{"compound": "Cu3PS4", "space_group": "Pmn21", "system": "Pd substituting for Cu (site 1 of 2), 1 in 12", "method": "DFT-LDA", "remark": "doubtful: the moment doesn't fit the electron count, so bands are partly filled on this k-mesh", "net spin moment of the cell [μB]": 0.727, "largest spin moment on one atom [μB]": 0.234}
{"compound": "cubic InNaCs2H6", "space_group": "Fm-3m", "system": "Sr dopant on a Cs site (Sr_Cs), 1 in 8", "method": "TASK", "remark": "doubtful", "net spin moment of the cell [μB]": 0.000, "largest spin moment on one atom [μB]": 0.000}
{"compound": "RbGdTe4", "space_group": "P4/nbm", "system": "S substituting for Te, 1 in 16", "method": "DFT (PBEsol)", "net spin moment of the cell [μB]": 27.96, "largest spin moment on one atom [μB]": 6.963}
{"compound": "rhombohedral MoBaO3", "space_group": "R-3m", "system": "neutral Mo vacancy (V_Mo) (site 1 of 2), 30-atom cell", "method": "DFT (PBEsol)", "remark": "doubtful", "net spin moment of the cell [μB]": 3.157}
{"compound": "cubic Ni2SiO4", "space_group": "Fd-3m", "system": "F dopant on an O site (F_O), 1 in 16", "method": "DFT (PBEsol)", "net spin moment of the cell [μB]": 15, "largest spin moment on one atom [μB]": 1.586}
{"compound": "orthorhombic TiBaO3", "space_group": "C2221", "system": "Sc dopant on a Ti site (Sc_Ti) (site 2 of 2), 1 in 6", "method": "r2SCAN-L", "net spin moment of the cell [μB]": 1, "largest spin moment on one atom [μB]": 0.394}
{"compound": "cotunnite HfO2", "system": "Na dopant on a Hf site (Na_Hf), 1 in 8", "method": "DFT (PBEsol)", "net spin moment of the cell [μB]": 2.995, "largest spin moment on one atom [μB]": 0.469}
{"compound": "monoclinic Al2Ga2P3As", "space_group": "Pm", "system": "neutral P vacancy (V_P) (site 3 of 3), 32-atom cell", "method": "r2SCAN+D3(BJ)-ATM", "remark": "doubtful", "net spin moment of the cell [μB]": 0.333, "largest spin moment on one atom [μB]": 0.066}
{"compound": "zinc-blende GaN", "space_group": "F-43m", "system": "W dopant on a Ga site (W_Ga), 1 in 16", "method": "r2SCAN+rVV10", "remark": "doubtful: the moment doesn't fit the electron count, so bands are partly filled on this k-mesh", "net spin moment of the cell [μB]": 2.312, "largest spin moment on one atom [μB]": 1.049}
{"compound": "Mg2FeTaO6", "space_group": "R3", "system": "Mn substituting for Fe, 1 in 4", "method": "DFT (PBEsol)", "remark": "not the ground state; doubtful: the moment doesn't fit the electron count, so bands are partly filled on this k-mesh", "net spin moment of the cell [μB]": 18.83, "largest spin moment on one atom [μB]": 3.799}
{"compound": "rhombohedral Al2Ga2NP3", "space_group": "R3m", "system": "neutral P vacancy (V_P) (next to 1 Al and 3 Ga), 32-atom cell", "method": "DFT-LDA", "remark": "doubtful", "net spin moment of the cell [μB]": 0.001, "largest spin moment on one atom [μB]": 0.000}
{"compound": "15R-SiC", "system": "Ag dopant on a Si site (Ag_Si) (site 2 of 5), 1 in 20", "method": "DFT (PBEsol)", "net spin moment of the cell [μB]": 0.901, "largest spin moment on one atom [μB]": 0.154}